At the r²SCAN level, Ag2 Cl3 Rb1 (Immm, no. 71) shows a hole effective mass (harmonic mean over directions) of 1.089 m₀.
According to r²SCAN, Be2SnGeP4 (I-4) has a hole effective mass (harmonic mean over directions) of 0.253 m₀.
At the LDA level, YSbV2O8 (P2) (remark: doubtful) shows a hole effective mass (harmonic mean over directions) of 1.187 m₀.
At the WC level, ordered K0.5Na0.5ZnSb (P-3m1, no. 164) shows a hole effective mass (harmonic mean over directions) of 0.099 m₀.
At the r²SCAN level, O5 P1 Sb1 (P4/nmm, no. 129) (remark: doubtful) shows a hole effective mass (harmonic mean over directions) of 2.204 m₀.
At the PBEsol+D3(BJ) level, GaAl4BN6 (Cm) shows a hole effective mass (harmonic mean over directions) of 0.751 m₀.
According to r²SCAN, barium indate (P4/mmm, no. 123) (remark: doubtful) has a hole effective mass (harmonic mean over directions) of 0.846 m₀.
According to HLE17, BeZnTe2 (Cm) has a hole effective mass (harmonic mean over directions) of 0.366 m₀.
At the PBEsol level, ordered Mg0.5Cd0.25Hg0.25Te (I-4, no. 82) shows a hole effective mass (harmonic mean over directions) of 0.244 m₀, a Voigt–Reuss–Hill shear modulus of 12.60 GPa, a VRH Young's modulus of 34.09 GPa, a stiffness matrix element C11 of 48.28 GPa and a stiffness matrix element C12 of 33.26 GPa.
At the HLE17 level, Ca1 Mg1 N4 Si2 (I-4, no. 82) (remark: doubtful) shows a hole effective mass (harmonic mean over directions) of 2.536 m₀.
At the HSE06 level, Al2 Bi3 Ga1 H3 Rb3 (R3, no. 146) shows a hole effective mass (harmonic mean over directions) of 0.111 m₀ and an excess enthalpy over a mechanical mixture of P3m1 RbGaBiH and P3m1 RbAlBiH of 1.420 meV/atom.
At the LDA level, Ag1 Al2 K1 S4 (I-42m, no. 121) (remark: doubtful) shows a hole effective mass (harmonic mean over directions) of 1.935 m₀.
At the r2SCAN+D4 level, Ag1 Li1 O4 Th1 Tl2 (Cm, no. 8) shows a hole effective mass (harmonic mean over directions) of 0.720 m₀.
At the PBEsol level, As1 Ga1 H1 Na1 (P3m1, no. 156) (remark: doubtful: two programs disagree under PBEsol) shows a hole effective mass (harmonic mean over directions) of 0.162 m₀.
According to OFR2, Al1 As2 Ga2 P1 (P3m1, no. 156) has a hole effective mass (harmonic mean over directions) of 0.174 m₀.
At the r2SCAN+SOC level, As1 Br6 K1 Li2 (R-3, no. 148) shows a hole effective mass (harmonic mean over directions) of 2.699 m₀.
According to r²SCAN, ordered Mg0.2Cd0.8Te (I-4m2, no. 119) has a hole effective mass (harmonic mean over directions) of 0.268 m₀.
At the r2SCAN+D3(BJ) level, Be1 Bi2 Cs2 K2 (R-3m, no. 166) (remark: doubtful) shows a hole effective mass (harmonic mean over directions) of 1.287 m₀.
According to r²SCAN, B1 S3 Sc1 (C2/m, no. 12) has a hole effective mass (harmonic mean over directions) of 0.797 m₀.
According to LDA, ordered Rb0.5Na0.5NbO3 (Pm, no. 6) (remark: doubtful: the cell's symmetry or starting geometry may have kept it from a lower structure) has a hole effective mass (harmonic mean over directions) of 1.512 m₀.
At the r²SCAN level, Be1 Mg2 S4 Zn1 (P-42m, no. 111) shows a hole effective mass (harmonic mean over directions) of 0.649 m₀, a max. Γ phonon freq. (computed cell) of 475.3 cm-1 and an excess enthalpy over a mechanical mixture of P-43m BeZn3S4 and P-43m BeMg3S4 of 8.238 meV/atom.
At the r²SCAN level, ordered Ba0.5Ca0.5O (P6_3/mmc, no. 194) shows a hole effective mass (harmonic mean over directions) of 0.886 m₀.
At the PBEsol level, Ag1 S2 Se1 Sr1 Y1 (Cmcm, no. 63) shows a hole effective mass (harmonic mean over directions) of 0.514 m₀.
According to PBEsol, Hg1 Li1 Na1 Se4 Si1 (I-4, no. 82) has a hole effective mass (harmonic mean over directions) of 1.163 m₀, a Voigt–Reuss–Hill shear modulus of 7.90 GPa, a VRH Young's modulus of 22.02 GPa, a max. Γ phonon freq. (computed cell) of 427.7 cm-1, an excess enthalpy over a mechanical mixture of I-42m Li2HgSiSe4 and I-42m Na2HgSiSe4 of 11.34 meV/atom and a polycrystalline Poisson's ratio ν (Hill average) of 0.394.